NiSi, film with its surfaces parallel to the (001) planes, about 8 Å thick by MGGAC → calculated bandgap 0.00 eV
FePd2Cu in P4/mmm, neutral O interstitial, 32-atom cell, from the pure elements by GGA-PBEsol → energy of formation 0.53 eV
(001) ZrCoGe surface in Pnma, orthorhombic, 7.1 Å film by HSE (remark: doubtful: it includes the strain energy of another functional's geometry) → surface energy per unit area 2.64 J/m^2
Mg<sub>2</sub>AgInSe<sub>4</sub> in Cm, monoclinic by GGA-PBEsol → E<sub>f</sub> -0.77 eV per atom
(11-20) Pb<sub>4</sub>SnSSe<sub>4</sub> surface in R3m, rhombohedral, 8.5 Å film by rev-vdW-DF2 → calculated minimum vertical band gap 1.059 eV
CsAuS<sub>2</sub> in P4/mbm, tetragonal by HSE → elastic stiffness c44 8.73 GPa, VRH Poisson's ratio 0.282, polycrystalline longitudinal sound velocity 2.700 km/s, v<sub>t</sub> (polycrystal) 1.488 km/s, θ<sub>D</sub> from elastic constants 158.9 K
La<sub>2</sub>Pd<sub>4</sub>AgSb<sub>3</sub> in P-4m2, tetragonal, neutral Sb vacancy (5-fold site), 30-atom cell by GGA-PBEsol → D(E) averaged from about 0.4 eV below to about 0.4 eV above E<sub>F</sub> 0.482 states/eV per atom
(0001) Ta<sub>2</sub>Mo<sub>5</sub> surface in R-3m, rhombohedral, 12.8 Å film by HSEsol+SOC → WF 3.96 eV
MgCrO3 in R-3, (10-11) surface, 8.2 Å film by r²SCAN → mean NN distance 1.830 Å, film thickness measured between the outermost atomic centers 7.703 Å, shortest interatomic distance d<sub>min</sub> 1.659 Å
MgBiS<sub>2</sub>Br in C2/m, monoclinic by GGA-PBEsol (remark: doubtful) → hole conductivity effective mass (directional harmonic mean) 1.153 m0
GeBi<sub>2</sub>Se<sub>4</sub> in R-3m, rhombohedral, 2D form, 1 layer by rVV10 → ionization potential (IP) 5.89 eV
CsClF<sub>2</sub> in Pnnm, orthorhombic by r2SCAN+D3(BJ)-ATM (remark: doubtful: it relaxed to a cell whose proportions differ from the given one's by over 8%) → average volume per atom 25.7 Å3/atom
WIr<sub>2</sub>In in P4/mmm, tetragonal by r²SCAN → E<sub>f</sub> -0.24 eV per atom
(10-11) Au<sub>3</sub>Sb<sub>2</sub> surface in P-3m1, trigonal, 9.5 Å film by SCAN+rVV10 → D(E) averaged from about 0.2 eV below to about 0.2 eV above E<sub>F</sub> 0.416 states/eV per atom
(110) InBi surface in I4/m, tetragonal, 8.5 Å film by GAM (remark: doubtful: it includes the strain energy of another functional's geometry) → surface energy per unit area 0.03 J/m^2
MgHgBeS<sub>3</sub> in P3m1, trigonal by PBEsol+D3 → calculated bandgap 1.25 eV
La<sub>5</sub>Pd<sub>2</sub>Al in Fmmm, orthorhombic, In incorporated on the Al sublattice, 1 in 4 by HSE → substitutional energy -0.52 eV
Ga<sub>3</sub>Bi in P6<sub>3</sub>/mmc, hexagonal, Sb incorporated on the Bi sublattice, 1 in 6 by GGA-PBEsol (remark: doubtful) → substitutional energy -0.08 eV
orthorhombic SiS<sub>2</sub>, I incorporated on the S sublattice, 1 in 24 by DFT-LDA → net μ<sub>spin</sub> per cell 1 Bohr magnetons, largest local magnetic moment (spin contribution) 0.119 Bohr magnetons
BaLaNO in Pca2<sub>1</sub>, orthorhombic by GGA-PBEsol → average volume per atom 22.9 Å3/atom
NiTi in P31m, trigonal by GGA-PBEsol → E<sub>f</sub> -0.39 eV per atom [expt.: NiTi (CsCl type, Pm-3m): formation enthalpy -15.9 kcal/mol (298 K)]
CoPd<sub>2</sub>Pt<sub>2</sub>Ni<sub>4</sub> in Imm2, orthorhombic by GGA-PBEsol → magnetization M 0.70 μB/atom
Al<sub>2</sub>B<sub>5</sub>N<sub>7</sub> in Cm, monoclinic, neutral B vacancy (site 1 of 3), 42-atom cell by DFT-LDA → net μ<sub>spin</sub> per cell 1 Bohr magnetons, largest local magnetic moment (spin contribution) 0.542 Bohr magnetons
Zr<sub>2</sub>NiZn<sub>3</sub> in P6<sub>3</sub>/mmc, hexagonal by PET-OMat-S (machine-learned potential) → VRH shear modulus G 52.84 GPa, E<sub>VRH</sub> 137.0 GPa, elastic stiffness c11 165.3 GPa, elastic stiffness c12 79.64 GPa, elastic stiffness c13 80.05 GPa, elastic stiffness c33 202.2 GPa
BaCoSe<sub>2</sub>O<sub>8</sub> in R-3, rhombohedral, neutral F interstitial, 36-atom cell, from the pure elements by optPBE-vdW (remark: doubtful: it includes the strain energy of another functional's geometry) → energy of formation -0.29 eV
MgTi<sub>2</sub>Sn in P4/mmm, tetragonal, Pb incorporated on the Mg sublattice, 25% Pb by r2SCAN-L → D(E) averaged from about 0.4 eV below to about 0.4 eV above E<sub>F</sub> 0.886 states/eV per atom
(0001) VW<sub>8</sub>Mo<sub>4</sub> surface in R-3m, rhombohedral, 11.7 Å film by HSE → calculated bandgap 0.00 eV
CaIr2SiGe in P4/nmm, (100) surface, 8.3 Å film by r²SCAN → mean NN distance 2.524 Å, film thickness measured between the outermost atomic centers 6.711 Å, shortest interatomic distance d<sub>min</sub> 2.342 Å
(10-10) Ba<sub>6</sub>Pt<sub>2</sub>Au surface in P-31m, trigonal, 6.8 Å film by WC → WF 1.21 eV
ScPt<sub>3</sub>Al<sub>2</sub> in P6<sub>3</sub>/mmc, hexagonal by GGA-PBEsol → elastic stiffness c33 249.5 GPa, elastic stiffness c44 68.74 GPa, VRH Poisson's ratio 0.305, polycrystalline longitudinal sound velocity 4.785 km/s, v<sub>t</sub> (polycrystal) 2.535 km/s, θ<sub>D</sub> from elastic constants 336.8 K
La<sub>6</sub>SbBi<sub>5</sub> in C2/m, monoclinic by HSE12s → calculated bandgap 0.00 eV
Ni2Mn3O8 in C2/m, Fe substituting for Ni, 1 in 8 by GGA-PBEsol (remark: doubtful: the moment doesn't fit the electron count, so bands are partly filled on this k-mesh) → calculated largest gap near E<sub>F</sub> 0.244 eV, calculated occupied-unoccupied gap 0.000 eV